Computed values

ZnAl2SiO6 in C2/c, at 300 K by r²SCAN => median speed (heat carriers along the worst direction) 2.0 km/s, median lifetime (heat carriers along the worst direction) 7.4 ps
Mo2Te3Se in P-6m2, at 600 K by r2SCAN+rVV10 => median speed (heat carriers along the best direction) 2.0 km/s, median lifetime (heat carriers along the best direction) 18 ps
Sr2BiAlSe5 in Cmc2_1, no. 36, at a temperature of 600 K by r2SCAN+rVV10 => median speed (heat carriers along the worst direction) 1.4 km/s, median lifetime (heat carriers along the worst direction) 7.5 ps
manganese(II) orthosilicate (Mn2SiO4) in Pnma, no. 62, at a temperature of 300 K by r2SCAN+U => median speed (heat carriers along the best direction) 2.7 km/s, median lifetime (heat carriers along the best direction) 6.2 ps
indium oxide chloride (InOCl) in Pmmn, no. 59, at a temperature of 600 K by r2SCAN+rVV10 => median speed (heat carriers along the best direction) 2.4 km/s, median lifetime (heat carriers along the best direction) 6.0 ps
titanium iodate (Ti(IO3)4) in P-1, no. 2, at a temperature of 300 K by r2SCAN+rVV10 => median speed (heat carriers along the worst direction) 1.4 km/s, median lifetime (heat carriers along the worst direction) 2.3 ps
ω-Zr in P6/mmm, at 600 K by r²SCAN => median speed (heat carriers along the worst direction) 1.8 km/s, median lifetime (heat carriers along the worst direction) 4.5 ps
cupric bromide (CuBr2) in C2/m, no. 12, at a temperature of 300 K by r2SCAN+rVV10 => median speed (heat carriers along the worst direction) 0.93 km/s, median lifetime (heat carriers along the worst direction) 17 ps